Calculated properties

| compound | space group | system | theory | remark | result |
|---|---|---|---|---|---|
| VNb2TaO8 | P2/m, monoclinic | - | MACE-MPA-0 (machine-learned potential) | - | lowest zone-centre optic mode frequency (negative when imaginary) 48.74 cm^-1 |
| ordered TiS1.5Se0.5 | - | 2D form, cell parameters taken from Hf2S3Se | r2SCAN | - | calculated band-gap energy 0.83 eV |
| L21 YAu2In | - | - | AM05 | - | DOS within ~0.2 eV of E_F 0.402 states/eV per atom; Fermi-surface average of v_F 8.479 10⁵ m/s |
| GeSc2Te4 | Cccm, orthorhombic | - | SevenNet-0 (machine-learned potential) | - | polycrystalline shear modulus in the Voigt-Reuss-Hill approximation 18.25 GPa; Hill-averaged Young's modulus 47.44 GPa; max. Γ phonon freq. (computed cell) 189.2 cm^-1; energy relative to the I-4m2 ordering 15.26 meV atom⁻¹ |
| PbSiC2 | P3m1, trigonal | P3m1 chemical order, 25% hetero-pairs | PBEsol | - | calculated band-gap energy 0.00 eV |
| In2GeHfO7 | Cm | +3% biaxial strain in the (001) plane | PBE | - | total energy per atom referenced to zero strain 14.34 meV atom⁻¹; direction-averaged in-plane stress σ_ip (positive for tension) 5.016 GPa |
| gamma-germanium nitride | Fd-3m, cubic | +3% strain along the [001] axis, no transverse cell relaxation | PBEsol | doubtful | total energy per atom referenced to zero strain 9.668 meV atom⁻¹ |
| Fe6PdNi | P4/mmm, tetragonal | - | PBEsol | - | unit cell dimension a 3.887 Å; cell length c 6.217 Å; ρ 8.840 g/cm^3; ⟨d_NN⟩ 2.465 Å; minimum first-shell distance around Pd 2.539 Å; largest Pd–ligand distance in the first coordination shell 3.109 Å |
| Fe3Co2Pd5 | C2/m, monoclinic | - | EAM (force field) | - | lowest zone-centre optic mode frequency (negative when imaginary) 74.00 cm^-1 |
| NbWCN | Pmm2 | +6.75% shear strain between [010] and [001] | r2SCAN | - | DOS within ~0.2 eV of E_F 0.097 states/eV per atom; total energy per atom referenced to zero strain 33.10 meV atom⁻¹; shear stress τ 14.49 GPa |
| InAl2P3 | P3m1, trigonal | - | PET-MAD-S 1.6 (machine-learned potential) | - | mean atomic volume 22.2 Å3/atom |
| ordered InP0.6As0.4 | R3m, rhombohedral | +2.4% equibiaxial strain in (0001), other strain components zero | PBEsol | - | ⟨d_NN⟩ 2.597 Å; minimum first-shell distance around P 2.571 Å; largest P–ligand distance in the first coordination shell 2.616 Å |